Simulation summary

Task: estimate the HSE12s result for Mg₆Bi₂N (Fm3̄m).
Answer: density of states within about 0.4 eV of the Fermi level 0.318 states/eV per atom

Task: estimate the DFT (PBEsol) result for IrNi₅ (P6̄2m).
Answer: lowest optical phonon at the zone centre (negative if imaginary) 133.6 cm⁻¹

Task: estimate the HSE06 hybrid DFT result for Hf₂Ti₂CrN₄ (Cm).
Answer: calculated band gap 0.00 eV

Q: What does OFR2 give for neutral Va_Ti (site 1 of 2) in TiNbN₂ (P2/m) (pure-element reservoirs, 24-atom supercell) (remark: doubtful: it includes the strain energy of another functional's geometry)?
A: The formation energy is 2.38 eV.

Q: What does HSE06 hybrid DFT give for neutral Va_K in K₂Pb₂O₃ (I2₁3) (supercell of 28 atoms)?
A: The calculated widest gap near the Fermi level is 2.301 eV and the calculated gap between filled and empty levels is 0.000 eV.

Task: estimate the TASK result for Pt substituting for Mg in zinc-blende MgSe (F-43m) (1 in 27).
Answer: net spin moment of the cell 1.991 μB and largest spin moment on one atom 1.043 μB

Task: estimate the HISS result for Cu_Hg in CdHg₂S₃ (Cmc2₁) (site fraction 1/12) (remark: doubtful).
Answer: calculated widest gap near the Fermi level 0.703 eV, calculated gap between filled and empty levels 0.703 eV and net spin moment of the cell 1 μB

Task: estimate the DFT (PBEsol) result for Sn substituting for Si (next to 4 Hf and 4 Si) in HfSi2 (C2/c) (1 in 20).
Answer: density of states within about 0.4 eV of the Fermi level 0.269 states/eV per atom

Task: estimate the HSE06 hybrid DFT result for the (001) surface of rubidium metaphosphate (RbPO₃) (P2₁/c) (12.0 Å slab).
Answer: surface energy 0.22 J/m2

Task: estimate the r2SCAN-L result for Sc₃CuAl₂ (P4/mmm).
Answer: density of states within about 0.4 eV of the Fermi level 0.657 states/eV per atom

Q: What does HSE06 hybrid DFT give for the (110) surface of NbVRu₂ (P4/mmm) (6.2 Å slab)?
A: The calculated band gap is 0.00 eV.

Q: What does DFT (PBEsol) give for Mg5ZnGeO8 (Immm)?
A: The density is 4.313 g/cm³, the mean distance to the nearest neighbour is 2.013 Å, the lattice constant a is 5.951 Å, the lattice constant b is 5.957 Å, the lattice constant c is 8.418 Å and the mean distance from Mg to its 6 nearest neighbours is 2.107 Å.

Q: What does optPBE-vdW give for the (100) surface of Pt₂Pd₂Ni₅ (C2/m) (10.4 Å slab)?
A: The work function is 4.96 eV.

Q: What does DFT (PBEsol) give for a film, in (110) orientation, of indium antimonide (InSb) (ca. 8 Å thick, outermost antimony exchanged for arsenic)?
A: The calculated band gap is 0.00 eV.

Q: What does rVV10 give for In substituting for Se (site 1 of 2) in SeS2 (P1) (1 in 12)?
A: The lattice constant a is 4.412 Å, the lattice constant b is 6.338 Å, the lattice constant c is 6.123 Å, the mean distance from the doped site to its 2 nearest neighbours is 2.761 Å and the change in volume per atom is -1.799 %.

Task: estimate the WC result for BaAg₂Zn₂ (I4/mmm).
Answer: lowest optical phonon at the zone centre (negative if imaginary) 49.36 cm⁻¹

Task: estimate the MACE-MPA-0 (machine-learned potential) result for the (100) surface of V2WCr3 (Cmmm) (4.1 Å film).
Answer: surface energy 2.72 J/m2

Q: What does DFT (PBEsol) give for neutral Va_Cd (site 2 of 3) in ordered Cd₀.₃₇₅Zn₀.₆₂₅S₀.₅Se₀.₅ (P3m1) (supercell of 48 atoms) (remark: doubtful: the moment doesn't fit the electron count, so bands are partly filled on this k-mesh)?
A: The net spin moment of the cell is 0.735 μB and the largest spin moment on one atom is 0.084 μB.

Q: What does r2SCAN+SOC give for the (101) surface of Rh3BSn (P4/mbm) (10.2 Å film)?
A: The work function is 4.38 eV.

Q: What does DFT (PBEsol) give for Al substituting for Ta in M-type GdTaO4 (C2/c) (1 in 4)?
A: The net spin moment of the cell is 26 μB and the largest spin moment on one atom is 6.856 μB.

Q: What does DFT (PBEsol) give for W_Mo in Mo₆BiSe₈ (R3̄) (site fraction 1/12)?
A: The density of states within about 0.4 eV of the Fermi level is 0.417 states/eV per atom.

Q: What does DFT (PBEsol) give for ZrFeCoGa (F-43m)?
A: The density of states within about 0.4 eV of the Fermi level is 0.535 states/eV per atom.

Task: estimate the PET-MAD-S 1.6+D3(BJ) (machine-learned potential) result for the (001) surface of IrSbAs (P2₁/c) (11.7 Å slab).
Answer: surface energy 1.52 J/m2

Q: What does r2SCAN+D3(BJ) give for K₂HfPoO₆ (Fm3̄m)?
A: The calculated widest gap near the Fermi level is 2.574 eV and the calculated gap between filled and empty levels is 1.195 eV.

Task: estimate the MACE-MPA-0 (machine-learned potential) result for ordered Mg₀.₅Cd₀.₅HfTiO₅ (Cm).
Answer: bulk modulus 139 GPa

Q: What does DFT (PBEsol) give for MnPd4 (I4/m) (remark: not the ground state)?
A: The formation energy is -0.13 eV/atom.

Task: estimate the DD-RSH-CAM result for Sb_Ca in pyrochlore calcium pyrotantalate (site fraction 1/8) (remark: doubtful: the k-mesh, or the interpolation on it, may be too coarse).
Answer: calculated widest gap near the Fermi level 2.611 eV and calculated gap between filled and empty levels 0.709 eV

Task: estimate the HSE06 hybrid DFT result for the (10-10) surface of TiMn2O6 (P-31m) (4.1 Å film) (remark: not the ground state).
Answer: largest spin moment on one atom 2.943 μB

Q: What does r2SCAN meta-GGA give for In5P2As3 (Cm)?
A: The lattice constant a is 14.13 Å, the lattice constant b is 4.263 Å and the lattice constant c is 10.44 Å.

Task: estimate the MACE-MPA-0 (machine-learned potential) result for VMoNi8 (P4/m).
Answer: transverse speed of sound in a polycrystal 3.150 km/s and elastic Debye temperature 465.2 K

Task: estimate the r2SCAN meta-GGA result for B on the Zn site in ZnSe (1 in every 16 substituted).
Answer: lattice constant a 5.643 Å, mean distance from the doped site to its 4 nearest neighbours 2.151 Å and change in volume per atom -1.197 %

Q: What does DFT-LDA give for a sheet of GeO (Pmn21) (4 layers)?
A: The electron affinity is 3.77 eV.